Relaxed structures from a DFT study of these cases:
- an O vacancy with added 2 H near the interface of Al2O3 on Ga-terminated GaAs(001)
- an O vacancy near the interface of Al2O3 on Ga-terminated GaAs(001)

They can include metastable forms and reference structures, such as a clean host or a free molecule. Learned potentials proposed many of the starting structures, and made any amorphous part.

A periodic cell (Al56As48Ga56H4O94, charge +1, net moment 1 μB), relaxed in r2SCAN:
258
Lattice="11.3358 0 0 0 11.3358 0 -0.0466 0.1965 31.2178" pbc="T T T"
Ga 8.649 8.698 0.167
Ga 2.563 8.814 0.235
Ga 8.146 2.742 0.268
O 1.709 4.079 0.28
Ga 5.777 5.501 0.339
Ga 0.118 11.24 0.324
Ga 5.255 0.465 0.495
Ga 2.851 2.893 0.993
As 9.812 4.278 1.381
As 1.258 7.134 1.473
As 7.065 7.25 1.496
As 4.102 10.036 1.706
As 9.893 10.034 1.752
As 1.337 1.308 1.921
As 6.963 1.439 1.879
As 4.365 4.42 1.967
Ga 8.461 5.715 2.914
Ga 11.218 2.943 2.979
Ga 2.687 5.819 3.034
Ga 5.611 8.583 2.999
Ga 11.298 8.505 3.053
Ga 8.447 11.354 3.197
Ga 5.702 2.939 3.332
Ga 2.787 11.318 3.298
As 1.333 4.309 4.443
As 9.86 7.084 4.445
As 9.859 1.526 4.499
As 4.175 7.19 4.453
As 7.008 9.92 4.53
As 4.214 1.469 4.613
As 7.148 4.396 4.567
As 1.336 9.882 4.584
Ga 11.269 0.058 5.904
Ga 2.744 2.905 5.931
Ga 11.276 5.698 5.9
Ga 5.602 5.765 5.887
Ga 8.455 8.493 5.904
Ga 8.49 2.909 5.967
Ga 2.804 8.529 5.969
Ga 5.637 11.368 5.98
As 1.359 1.444 7.344
As 4.21 4.315 7.307
As 1.382 7.088 7.333
As 9.875 9.943 7.305
As 7.07 1.468 7.351
As 9.905 4.287 7.379
As 7.029 7.116 7.354
As 4.216 9.946 7.376
Ga 5.621 2.885 8.737
Ga 11.314 8.536 8.73
Ga 8.485 11.362 8.746
Ga 11.291 2.844 8.792
Ga 2.802 5.695 8.762
Ga 8.446 5.683 8.77
Ga 5.638 8.539 8.794
Ga 2.784 11.358 8.772
As 4.237 1.434 10.139
As 9.906 7.103 10.126
As 9.89 1.399 10.206
As 1.409 4.248 10.155
As 7.033 4.263 10.197
As 4.2 7.123 10.189
As 1.388 9.917 10.196
As 7.095 9.951 10.165
Ga -0.011 5.684 11.539
Ga 2.798 2.806 11.565
Ga 8.436 2.802 11.616
Ga 5.611 5.711 11.607
Ga 8.526 8.521 11.56
Ga 11.313 11.316 11.647
Ga 5.671 11.371 11.566
Ga 2.803 8.516 11.672
As 4.165 4.25 12.95
As 9.93 4.236 12.908
As 7.081 7.158 12.944
As 1.447 1.375 13.017
As 1.349 7.053 13.041
As 4.29 9.98 12.999
As 7.032 1.387 13.077
As 9.935 9.845 13.065
Ga -0.009 2.822 14.349
Ga 8.522 5.696 14.252
Ga 5.54 2.881 14.409
Ga 2.742 5.59 14.444
Ga 5.722 8.599 14.435
Ga 8.473 11.222 14.459
Ga 2.91 11.349 14.504
Ga 0.052 8.487 14.584
As 7.103 4.301 15.6
As 4.329 7.009 15.585
As 9.964 1.331 15.72
As 1.275 4.167 15.917
As 9.798 6.978 15.865
As 1.701 9.773 15.909
As 4.133 1.627 15.972
As 7.098 9.934 16.064
Ga 8.431 2.785 16.899
Ga 0.319 0.107 16.988
Ga 5.748 5.715 17.04
Ga 5.821 0.404 17.219
Ga 10.828 5.226 17.245
Ga 3.059 8.019 17.371
Ga 8.162 8.025 17.376
Ga 2.368 2.71 17.614
H 2.049 6.949 17.806
H 0.279 7.957 17.766
O 7.121 1.82 17.927
O 9.497 3.923 17.933
H 4.987 4.737 17.99
O 6.644 7.114 17.973
O 1.291 1.258 18.181
O 10.994 10.588 18.478
O 4.368 8.467 18.625
O 4.714 11.248 18.621
Al 10.938 8.866 18.833
O 9.221 8.213 18.924
O 2.813 3.91 18.978
O 11.277 5.268 19.021
O 2.089 10.061 19.427
Al 7.329 2.271 19.644
Al 5.8 7.657 19.575
Al 1.005 11.394 19.628
Al 10.087 3.934 19.657
Al 3.734 9.707 19.775
O 6.4 3.779 20.043
Al 5.053 0.714 20.091
O 9.044 2.355 20.073
Al 4.322 4.066 20.076
Al 1.371 4.839 20.114
O 4.873 6.042 20.199
O 0.319 3.205 20.297
O 1.837 6.667 20.316
O 6.768 0.728 20.351
O 7.309 6.914 20.432
O 6.105 9.308 20.498
Al 8.81 7.776 20.642
O 11.167 8.627 20.608
O 4.312 2.23 20.678
O 9.014 4.87 20.821
Al 7.213 5.205 20.82
O 10.815 11.357 20.819
O 1.775 0.997 21.04
Al 3.426 6.691 21.045
O 3.829 8.424 21.123
O 4.157 10.987 21.174
Al 9.659 1.25 21.28
O 3.025 4.677 21.269
O 8.688 9.412 21.287
Al 7.278 10.512 21.257
Al 0.496 7.11 21.403
Al 10.367 9.875 21.648
Al 0.851 2.331 21.691
O 0.277 5.302 21.672
Al 3.317 1.216 21.836
O 9.817 7.116 22.066
O 8.475 0.394 22.184
Al 4.982 9.302 22.212
Al 9.95 5.272 22.396
O 10.667 1.999 22.549
O 6.703 5.223 22.519
O 2.121 2.808 22.85
O 3.489 6.572 22.915
O 6.405 10.383 22.872
Al 2.925 4.54 23.049
O 0.986 7.715 23.019
O 5.994 7.904 23.033
O 6.613 2.152 23.265
O 8.95 3.904 23.319
Al 5.346 6.221 23.332
O 10.721 9.75 23.364
O 3.946 0.87 23.452
Al 7.166 3.83 23.527
O 4.581 4.41 23.62
O 3.663 9.422 23.57
Al 7.617 0.401 23.756
Al 10.597 7.623 23.849
Al 2.587 7.942 23.793
Al 9.787 2.511 24.001
O 10.602 5.833 24.039
Al 7.097 8.901 24.079
O 1.447 0.733 24.278
Al 5.285 1.641 24.284
O 8.219 10.229 24.542
Al 0.35 10.713 24.506
Al 3.045 10.911 24.451
Al 1.505 2.612 24.637
O 1.988 4.487 24.59
O 8.744 7.842 24.681
O 8.724 1.434 24.84
O 11.118 3.111 24.959
O 1.729 9.727 25.04
O 5.253 6.316 25.084
O 6.39 0.538 25.221
O 6.761 4.237 25.174
Al 4.952 4.484 25.412
Al 10.846 4.828 25.419
O 4.619 2.677 25.515
O 2.287 7.214 25.477
Al 9.444 9.42 25.501
O 10.982 8.191 25.586
O 6.084 8.985 25.62
O 10.57 10.811 25.848
O 3.956 11.417 25.929
Al 2.213 5.498 26.046
Al 1.296 8.49 26.246
O 9.36 5.147 26.344
Al 5.824 7.362 26.344
Al 7.761 1.182 26.429
O 1.99 2.326 26.394
Al 5.618 10.55 26.372
Al 8.936 7.125 26.507
Al 3.666 1.746 26.612
Al 7.569 4.597 26.718
O 3.722 4.894 26.672
O 0.593 5.262 26.765
O 7.31 6.529 26.812
O 7.899 2.811 27.052
O 8.843 8.937 27.099
O 6.651 0.176 27.619
O 4.593 7.249 27.599
Al 10.509 11.107 27.576
O 9.044 0.703 27.816
Al 0.837 2.312 27.799
O 6.034 4.548 27.821
O 2.061 9.027 27.77
O 4.799 9.857 27.844
O 0.676 0.568 28.043
O 10.652 3.177 28.003
O 9.914 6.936 28.005
Al 10.381 5.195 28.112
O 4.325 1.691 28.223
Al 4.497 5.556 28.285
Al 8.991 2.677 28.442
Al 3.724 8.554 28.395
O 10.983 9.713 28.522
O 8.62 4.532 28.78
Al 9.629 8.564 28.768
Al 4.815 11.328 28.774
Al 1.402 10.363 28.927
O 1.839 2.845 29.145
O 3.041 5.376 29.17
Al 7.674 11.466 29.22
Al 6.942 4.876 29.309
O 3.004 11.298 29.305
Al 3.119 1.725 29.546
O 0.092 5.36 29.593
O 8.404 9.849 29.723
Al 1.702 4.58 29.821
O 5.685 6.061 29.753
O 8.266 1.858 29.888
O 3.511 8.481 30.076
O 5.993 11.454 30.09
H 10.748 0.952 30.423
O 9.77 7.731 30.478
O 1.158 10.131 30.712
O 6.882 4.221 30.94
O 3.932 1.968 31.068
Ga 10.84 6.268 31.14

A periodic cell (Al56As48Ga56H4O94), relaxed in r2SCAN:
258
Lattice="11.3358 0 0 0 11.3358 0 -0.0466 0.1965 31.2178" pbc="T T T"
Ga 8.668 8.701 0.18
Ga 2.58 8.817 0.247
Ga 8.166 2.747 0.282
O 1.737 4.083 0.276
Ga 0.136 11.245 0.337
Ga 5.797 5.502 0.355
Ga 5.272 0.468 0.507
Ga 2.87 2.899 1.002
As 9.833 4.279 1.392
As 1.279 7.136 1.484
As 7.085 7.251 1.505
As 4.122 10.037 1.713
As 9.912 10.037 1.761
As 1.358 1.312 1.928
As 6.983 1.438 1.887
As 4.386 4.42 1.98
Ga 8.481 5.715 2.93
Ga 11.238 2.941 2.997
Ga 5.63 8.584 3.013
Ga 2.709 5.819 3.052
Ga 11.318 8.506 3.067
Ga 8.467 11.355 3.211
Ga 5.722 2.937 3.347
Ga 2.806 11.319 3.308
As 9.878 1.526 4.513
As 1.354 4.309 4.456
As 9.88 7.085 4.457
As 4.196 7.192 4.466
As 7.027 9.921 4.542
As 4.232 1.468 4.625
As 7.167 4.396 4.58
As 1.355 9.885 4.595
Ga 11.29 0.057 5.918
Ga 2.766 2.903 5.945
Ga 11.296 5.698 5.913
Ga 5.623 5.763 5.9
Ga 8.474 8.492 5.917
Ga 8.51 2.908 5.981
Ga 2.824 8.53 5.98
Ga 5.656 11.368 5.993
As 4.229 4.315 7.321
As 1.401 7.09 7.345
As 9.893 9.944 7.318
As 1.377 1.446 7.358
As 7.088 1.469 7.364
As 9.923 4.289 7.391
As 7.048 7.117 7.367
As 4.234 9.947 7.389
Ga 5.639 2.883 8.748
Ga -0.001 8.535 8.738
Ga 11.311 2.845 8.801
Ga 2.822 5.696 8.77
Ga 8.465 5.682 8.778
Ga 5.657 8.539 8.802
Ga 2.803 11.357 8.781
Ga 8.504 11.361 8.754
As 9.925 7.104 10.136
As 4.253 1.434 10.152
As 9.905 1.403 10.217
As 1.427 4.252 10.168
As 7.048 4.266 10.209
As 4.216 7.125 10.201
As 1.403 9.92 10.208
As 7.111 9.952 10.177
Ga 0.009 5.686 11.544
Ga 2.817 2.805 11.568
Ga 8.453 2.804 11.618
Ga 5.627 5.712 11.61
Ga 8.546 8.519 11.561
Ga -0.006 11.318 11.648
Ga 5.689 11.368 11.57
Ga 2.82 8.518 11.674
As 9.945 4.24 12.917
As 1.46 1.38 13.026
As 4.178 4.251 12.96
As 7.099 7.161 12.951
As 4.304 9.982 13.012
As 7.045 1.391 13.086
As 1.365 7.058 13.053
As 9.948 9.85 13.073
Ga 8.537 5.698 14.249
Ga 0.006 2.823 14.347
Ga 5.559 2.884 14.406
Ga 2.759 5.594 14.439
Ga 5.737 8.592 14.429
Ga 8.489 11.226 14.455
Ga 2.925 11.353 14.501
Ga 0.067 8.492 14.581
As 7.127 4.297 15.608
As 4.349 7.004 15.597
As 9.981 1.33 15.728
As 1.285 4.172 15.922
As 9.811 6.98 15.87
As 1.716 9.781 15.918
As 4.149 1.632 15.98
As 7.112 9.936 16.065
Ga 8.451 2.782 16.896
Ga 0.337 0.11 16.989
Ga 5.769 5.707 17.034
Ga 5.832 0.399 17.21
Ga 10.843 5.231 17.242
Ga 3.081 8.028 17.349
Ga 8.175 8.03 17.367
Ga 2.383 2.718 17.602
H 2.064 6.983 17.827
H 0.285 7.965 17.773
O 7.136 1.822 17.933
O 9.51 3.926 17.941
H 5.017 4.732 18.007
O 6.665 7.109 17.979
O 1.306 1.267 18.189
O 11.009 10.601 18.49
O 4.388 8.469 18.629
O 4.733 11.237 18.628
Al 10.945 8.877 18.831
O 9.228 8.23 18.929
O 2.819 3.92 18.982
O 11.291 5.275 19.025
O 2.109 10.076 19.443
Al 7.349 2.278 19.642
Al 5.82 7.662 19.564
Al 1.022 11.407 19.627
Al 10.104 3.942 19.657
Al 3.756 9.716 19.765
Al 5.076 0.719 20.086
O 9.061 2.363 20.083
O 6.422 3.785 20.053
Al 4.338 4.078 20.064
Al 1.39 4.844 20.106
O 4.894 6.051 20.205
O 0.333 3.213 20.306
O 1.857 6.672 20.319
O 6.788 0.736 20.358
O 7.326 6.924 20.441
O 6.124 9.314 20.508
Al 8.825 7.788 20.643
O 11.181 8.633 20.61
O 4.331 2.235 20.671
O 9.032 4.879 20.828
Al 7.23 5.215 20.822
O 10.835 11.369 20.831
O 1.794 1.007 21.048
Al 3.446 6.702 21.042
O 3.841 8.436 21.127
O 4.184 10.995 21.18
Al 9.677 1.26 21.286
O 3.049 4.684 21.272
O 8.706 9.423 21.297
Al 7.296 10.522 21.261
Al 0.516 7.118 21.401
Al 10.387 9.882 21.649
Al 0.87 2.341 21.696
O 0.296 5.312 21.677
Al 3.342 1.218 21.829
O 9.831 7.127 22.072
O 8.493 0.406 22.193
Al 4.999 9.315 22.205
Al 9.969 5.283 22.397
O 6.72 5.235 22.525
O 10.686 2.008 22.558
O 2.132 2.825 22.859
O 3.508 6.581 22.917
O 6.424 10.394 22.878
Al 2.941 4.551 23.05
O 1.003 7.725 23.019
O 6.008 7.916 23.039
O 6.63 2.164 23.272
O 8.967 3.915 23.327
Al 5.363 6.232 23.333
O 10.737 9.758 23.368
O 3.96 0.886 23.454
Al 7.184 3.843 23.532
O 4.597 4.419 23.626
O 3.679 9.435 23.572
Al 7.633 0.412 23.761
Al 10.613 7.633 23.848
Al 2.606 7.953 23.789
Al 9.805 2.522 24.006
O 10.619 5.844 24.043
Al 7.11 8.916 24.08
O 1.462 0.745 24.283
Al 5.301 1.653 24.288
Al 0.366 10.724 24.508
Al 3.06 10.923 24.452
Al 1.521 2.626 24.64
O 2.005 4.501 24.595
O 8.235 10.242 24.551
O 8.76 7.853 24.686
O 8.741 1.444 24.846
O 11.134 3.122 24.966
O 1.745 9.74 25.043
O 5.272 6.327 25.086
O 6.404 0.549 25.225
O 6.78 4.248 25.18
Al 4.97 4.495 25.415
Al 10.863 4.84 25.423
O 4.637 2.687 25.522
O 2.306 7.226 25.477
Al 9.461 9.429 25.504
O 10.999 8.2 25.587
O 6.1 8.997 25.625
O 10.587 10.82 25.852
O 3.971 11.428 25.931
Al 2.23 5.511 26.051
Al 1.313 8.501 26.245
O 9.377 5.157 26.348
Al 5.842 7.372 26.346
Al 7.779 1.188 26.434
O 2.007 2.337 26.397
Al 5.634 10.562 26.377
Al 8.953 7.136 26.51
Al 3.681 1.756 26.617
Al 7.587 4.606 26.726
O 3.741 4.906 26.674
O 0.61 5.274 26.769
O 7.327 6.54 26.817
O 7.914 2.817 27.057
O 8.862 8.947 27.103
O 6.673 0.181 27.622
O 4.613 7.261 27.603
Al 10.527 11.114 27.58
O 9.063 0.713 27.818
Al 0.852 2.321 27.801
O 6.048 4.558 27.824
O 2.076 9.036 27.77
O 4.811 9.868 27.846
O 0.693 0.576 28.045
O 10.667 3.185 28.007
O 9.93 6.945 28.009
Al 10.395 5.204 28.118
O 4.34 1.697 28.227
Al 4.511 5.568 28.291
Al 9.006 2.683 28.447
Al 3.738 8.563 28.397
O 10.999 9.72 28.527
O 8.63 4.541 28.777
Al 9.645 8.572 28.778
Al 4.825 11.334 28.785
Al 1.417 10.369 28.936
O 1.858 2.856 29.143
O 3.041 5.4 29.153
Al 7.689 11.472 29.229
Al 6.953 4.877 29.317
O 3.016 11.308 29.308
Al 3.134 1.735 29.553
O 0.104 5.365 29.599
O 8.421 9.854 29.728
Al 1.716 4.592 29.821
O 5.69 6.056 29.763
O 8.281 1.864 29.891
O 3.523 8.495 30.076
O 6.008 11.459 30.093
H 10.77 0.95 30.427
O 9.787 7.736 30.482
O 1.176 10.135 30.718
O 6.9 4.223 30.945
O 3.952 1.974 31.07
Ga 10.858 6.272 31.156

A periodic cell (Al56As48Ga56H4O94), relaxed in r2SCAN:
258
Lattice="11.3358 0 0 0 11.3358 0 -0.0466 0.1965 31.2178" pbc="T T T"
Ga 8.668 8.702 0.18
Ga 2.58 8.818 0.247
Ga 8.166 2.747 0.282
O 1.736 4.084 0.276
Ga 0.136 11.246 0.337
Ga 5.797 5.503 0.355
Ga 5.272 0.468 0.507
Ga 2.87 2.9 1.002
As 9.833 4.279 1.392
As 1.279 7.136 1.484
As 7.085 7.252 1.505
As 4.122 10.038 1.714
As 9.913 10.038 1.761
As 1.358 1.313 1.928
As 6.983 1.439 1.887
As 4.385 4.421 1.98
Ga 8.482 5.715 2.931
Ga 11.238 2.942 2.998
Ga 5.63 8.584 3.013
Ga 2.709 5.82 3.052
Ga 11.318 8.507 3.067
Ga 8.467 0.019 3.211
Ga 5.722 2.938 3.347
Ga 2.806 11.32 3.308
As 9.878 1.526 4.513
As 1.354 4.31 4.457
As 9.88 7.085 4.457
As 4.196 7.192 4.466
As 7.027 9.921 4.542
As 4.232 1.469 4.625
As 7.167 4.396 4.58
As 1.355 9.885 4.595
Ga 11.29 0.057 5.918
Ga 2.766 2.904 5.945
Ga 11.296 5.698 5.913
Ga 5.623 5.763 5.9
Ga 8.474 8.492 5.917
Ga 8.51 2.908 5.981
Ga 2.824 8.531 5.981
Ga 5.656 11.368 5.994
As 4.229 4.316 7.321
As 1.401 7.09 7.345
As 9.893 9.944 7.318
As 1.377 1.446 7.359
As 7.087 1.469 7.364
As 9.923 4.289 7.392
As 7.048 7.118 7.367
As 4.234 9.947 7.389
Ga 5.639 2.883 8.748
Ga -0.002 8.535 8.738
Ga 11.31 2.846 8.801
Ga 2.821 5.696 8.77
Ga 8.465 5.682 8.779
Ga 5.657 8.539 8.802
Ga 2.803 11.357 8.781
Ga 8.504 11.361 8.754
As 9.924 7.104 10.136
As 4.253 1.434 10.153
As 9.905 1.403 10.218
As 1.427 4.252 10.168
As 7.048 4.266 10.209
As 4.216 7.125 10.201
As 1.403 9.92 10.208
As 7.111 9.952 10.177
Ga 0.009 5.686 11.544
Ga 2.817 2.805 11.568
Ga 8.453 2.804 11.618
Ga 5.627 5.712 11.611
Ga 8.546 8.519 11.562
Ga -0.006 11.318 11.648
Ga 5.688 11.368 11.57
Ga 2.82 8.518 11.674
As 9.945 4.24 12.917
As 1.46 1.38 13.026
As 4.178 4.251 12.96
As 7.098 7.161 12.952
As 4.304 9.982 13.012
As 7.044 1.391 13.086
As 1.365 7.058 13.053
As 9.948 9.85 13.073
Ga 8.536 5.697 14.249
Ga 0.006 2.823 14.347
Ga 5.558 2.884 14.407
Ga 2.759 5.593 14.439
Ga 5.736 8.591 14.43
Ga 8.488 11.226 14.455
Ga 2.924 11.352 14.501
Ga 0.067 8.492 14.581
As 7.126 4.297 15.609
As 4.348 7.003 15.598
As 9.981 1.33 15.728
As 1.285 4.171 15.921
As 9.811 6.979 15.87
As 1.715 9.781 15.918
As 4.148 1.632 15.98
As 7.112 9.935 16.065
Ga 8.451 2.783 16.896
Ga 0.337 0.11 16.988
Ga 5.769 5.707 17.036
Ga 5.831 0.398 17.209
Ga 10.843 5.23 17.242
Ga 3.079 8.028 17.351
Ga 8.176 8.03 17.367
Ga 2.383 2.718 17.601
H 2.062 6.983 17.828
H 0.286 7.964 17.775
O 7.135 1.822 17.933
O 9.509 3.926 17.941
H 5.017 4.733 18.01
O 6.665 7.11 17.979
O 1.306 1.267 18.189
O 11.009 10.601 18.49
O 4.386 8.468 18.63
O 4.732 11.237 18.627
Al 10.946 8.877 18.831
O 9.228 8.23 18.929
O 2.819 3.92 18.982
O 11.291 5.275 19.025
O 2.108 10.076 19.444
Al 7.349 2.278 19.642
Al 5.82 7.662 19.565
Al 1.021 11.408 19.627
Al 10.103 3.942 19.657
Al 3.754 9.715 19.765
Al 5.076 0.718 20.085
O 9.06 2.364 20.084
O 6.422 3.785 20.053
Al 4.338 4.077 20.064
Al 1.39 4.844 20.106
O 4.895 6.051 20.206
O 0.332 3.213 20.306
O 1.857 6.671 20.319
O 6.788 0.736 20.358
O 7.327 6.924 20.441
O 6.124 9.314 20.508
Al 8.826 7.788 20.642
O 11.181 8.633 20.61
O 4.331 2.235 20.67
O 9.032 4.879 20.828
Al 7.23 5.215 20.822
O 10.835 11.369 20.831
O 1.794 1.007 21.049
Al 3.446 6.702 21.042
O 3.84 8.436 21.128
O 4.184 10.995 21.179
Al 9.677 1.26 21.287
O 3.049 4.684 21.272
O 8.706 9.423 21.297
Al 7.296 10.522 21.261
Al 0.516 7.118 21.401
Al 10.388 9.882 21.649
Al 0.869 2.341 21.697
O 0.296 5.313 21.677
Al 3.343 1.217 21.828
O 9.831 7.127 22.073
O 8.493 0.406 22.193
Al 4.999 9.315 22.205
Al 9.969 5.283 22.397
O 6.72 5.235 22.525
O 10.686 2.008 22.559
O 2.131 2.827 22.859
O 3.507 6.581 22.917
O 6.424 10.394 22.878
Al 2.94 4.552 23.05
O 1.003 7.726 23.019
O 6.008 7.916 23.039
O 6.629 2.164 23.272
O 8.967 3.916 23.327
Al 5.363 6.232 23.333
O 10.737 9.758 23.368
O 3.96 0.886 23.454
Al 7.184 3.843 23.532
O 4.597 4.419 23.626
O 3.679 9.435 23.572
Al 7.633 0.412 23.761
Al 10.613 7.633 23.847
Al 2.606 7.953 23.789
Al 9.804 2.523 24.006
O 10.619 5.844 24.043
Al 7.11 8.916 24.08
O 1.462 0.745 24.284
Al 5.3 1.654 24.287
Al 0.365 10.725 24.508
Al 3.06 10.924 24.452
Al 1.521 2.627 24.64
O 2.005 4.502 24.596
O 8.234 10.242 24.551
O 8.759 7.853 24.686
O 8.741 1.445 24.846
O 11.134 3.122 24.966
O 1.744 9.74 25.042
O 5.271 6.327 25.086
O 6.404 0.549 25.225
O 6.78 4.249 25.18
Al 4.97 4.496 25.416
Al 10.863 4.841 25.423
O 4.636 2.687 25.522
O 2.306 7.226 25.477
Al 9.461 9.429 25.504
O 10.999 8.2 25.587
O 6.1 8.997 25.624
O 10.587 10.82 25.852
O 3.971 11.429 25.93
Al 2.23 5.511 26.051
Al 1.313 8.501 26.245
O 9.377 5.158 26.348
Al 5.842 7.373 26.346
Al 7.779 1.188 26.434
O 2.006 2.337 26.397
Al 5.634 10.562 26.377
Al 8.953 7.137 26.51
Al 3.681 1.756 26.617
Al 7.587 4.606 26.727
O 3.741 4.907 26.674
O 0.61 5.275 26.769
O 7.327 6.54 26.817
O 7.914 2.818 27.057
O 8.862 8.948 27.103
O 6.673 0.182 27.621
O 4.613 7.261 27.603
Al 10.527 11.114 27.58
O 9.063 0.714 27.818
Al 0.852 2.321 27.801
O 6.048 4.558 27.824
O 2.076 9.037 27.77
O 4.811 9.869 27.846
O 0.693 0.577 28.045
O 10.667 3.186 28.007
O 9.93 6.946 28.009
Al 10.395 5.205 28.118
O 4.34 1.697 28.227
Al 4.511 5.569 28.291
Al 9.006 2.683 28.447
Al 3.737 8.564 28.397
O 10.999 9.721 28.527
O 8.63 4.541 28.776
Al 9.645 8.573 28.779
Al 4.824 11.335 28.785
Al 1.417 10.369 28.936
O 1.858 2.857 29.142
O 3.04 5.401 29.153
Al 7.689 11.472 29.229
Al 6.952 4.878 29.317
O 3.016 11.309 29.308
Al 3.133 1.735 29.553
O 0.104 5.366 29.599
O 8.421 9.855 29.728
Al 1.716 4.593 29.821
O 5.689 6.056 29.763
O 8.281 1.864 29.891
O 3.523 8.496 30.076
O 6.008 11.46 30.093
H 10.771 0.952 30.427
O 9.787 7.737 30.482
O 1.175 10.136 30.718
O 6.901 4.224 30.945
O 3.952 1.975 31.07
Ga 10.858 6.273 31.156
